Calculated properties

tetragonal NbMoC2 (P4/mmm, tetragonal)
functional: PET-MAD-S 1.6 (machine-learned potential)
lowest optical phonon at the zone centre (negative if imaginary): -150.2 cm⁻¹

GeSi5 (P3m1)
functional: GFN1-xTB (tight binding)
lowest optical phonon at the zone centre (negative if imaginary): 51.20 cm⁻¹

cubic FePdAgIn (F-43m, cubic)
functional: MACE-MPA-0 (machine-learned potential)
lowest optical phonon at the zone centre (negative if imaginary): 102.4 cm⁻¹

α-LiAlO2, -0.5% axial strain in the [0001] direction
functional: rigid-ion Morse (force field)
lowest optical phonon at the zone centre (negative if imaginary): 304.8 cm⁻¹

HfZrAs2I2, nanosheet
functional: PET-OMat-S (machine-learned potential)
lowest optical phonon at the zone centre (negative if imaginary): 34.94 cm⁻¹

monoclinic Zn2GeSiN4 (Pc, monoclinic)
functional: PET-MAD-S 1.6 (machine-learned potential)
lowest optical phonon at the zone centre (negative if imaginary): 138.5 cm⁻¹

cubic Cs2AgGaF6 (Fm-3m, cubic)
functional: MACE-MPA-0 (machine-learned potential)
lowest optical phonon at the zone centre (negative if imaginary): 65.42 cm⁻¹

tetragonal NiCuAl2 (P4/mmm, tetragonal)
functional: r2SCAN
lowest optical phonon at the zone centre (negative if imaginary): 156.8 cm⁻¹

cubic Ta2MoGa (Fm-3m, cubic)
functional: PBE
lowest optical phonon at the zone centre (negative if imaginary): 92.25 cm⁻¹

hexagonal CrN (P63/mmc, hexagonal), lattice fixed to that of WN
functional: PET-OMat-S (machine-learned potential)
lowest optical phonon at the zone centre (negative if imaginary): -463.0 cm⁻¹

trigonal Ga3Al3As5P (P3m1, trigonal)
functional: PET-OMat-S (machine-learned potential)
lowest optical phonon at the zone centre (negative if imaginary): 41.50 cm⁻¹

orthorhombic CuCo7 (Cmm2, orthorhombic)
functional: EAM (force field)
lowest optical phonon at the zone centre (negative if imaginary): 128.2 cm⁻¹

tetragonal Mg2LaTaN4 (I-4m2, tetragonal)
functional: PET-OMat-S (machine-learned potential)
lowest optical phonon at the zone centre (negative if imaginary): -222.9 cm⁻¹

tetragonal Ti2ZrSi2 (I4/mmm, tetragonal)
functional: MACE-MPA-0 (machine-learned potential)
lowest optical phonon at the zone centre (negative if imaginary): 122.4 cm⁻¹

Ta2Nb3N5 (P-6m2), -0.75% biaxial strain in the (0001) plane
functional: r2SCAN
lowest optical phonon at the zone centre (negative if imaginary): 93.19 cm⁻¹

tetragonal ZrS2 (P42/nmc, tetragonal)
functional: SevenNet-l3i5 (machine-learned potential)
lowest optical phonon at the zone centre (negative if imaginary): 55.22 cm⁻¹

SrGaGeH (P3m1)
functional: PBEsol
lowest optical phonon at the zone centre (negative if imaginary): 117.2 cm⁻¹

rhombohedral ordered AlP0.5Sb0.5 (R3m, rhombohedral), lattice fixed to that of Al2AsSb
functional: PBE
lowest optical phonon at the zone centre (negative if imaginary): 80.30 cm⁻¹

orthorhombic PTaO4 (Cmmm, orthorhombic)
functional: PET-OMAD-S (machine-learned potential)
lowest optical phonon at the zone centre (negative if imaginary): 154.7 cm⁻¹

monoclinic RuFeTe2Se2 (P2/m, monoclinic), +1.5% biaxial strain parallel to (100), zero out-of-plane strain
functional: r2SCAN
remark: doubtful
lowest optical phonon at the zone centre (negative if imaginary): 112.1 cm⁻¹

WC-type MoN
functional: PET-MAD-S 1.6 (machine-learned potential)
lowest optical phonon at the zone centre (negative if imaginary): 297.5 cm⁻¹

monoclinic SnSi2GeO8 (C2, monoclinic), +1.2% axial strain in the [010] direction
functional: PET-OMat-S (machine-learned potential)
lowest optical phonon at the zone centre (negative if imaginary): 74.51 cm⁻¹

Pb2SnTiO6 (Pmm2)
functional: PBEsol
lowest optical phonon at the zone centre (negative if imaginary): -34.54 cm⁻¹
mean electronic relative permittivity: 6.478
long-wavelength refractive index (mean over directions): 2.545

PbTaAsO6 (P312)
functional: r2SCAN
lowest optical phonon at the zone centre (negative if imaginary): 56.50 cm⁻¹